Task: estimate the HSE06-D3(BJ)//r2SCAN+rVV10 result for the reaction O-H* + Hf(NMe2)4 → O-Hf(NMe2)3* + HNMe2 (Hf(NMe2)4 = tetrakis(dimethylamido)hafnium) at a full inhibitor layer of hexanethiol (bound by HexSH + OH* → C6H13S* + H2O; 4.2 per nm²), less one molecule per cell, on amorphous HfO2 with 6.7 OH per nm² (1.19 nm² cell) (remark: not checked against measurements; one patch of a glass that a learned potential made; the top may be a constrained point on the way into the layer).
Answer: E_TS − E(separated reactants) 0.62 eV and E_TS(inhibited) − E_TS(uninhibited), each at its best site 2.67 eV